Simulation summary

[r2SCAN] Σ5 (740)/(810)[001] asymmetric tilt grain boundary in fcc Cu: shortest Cu-Cu distance = 2.30 Å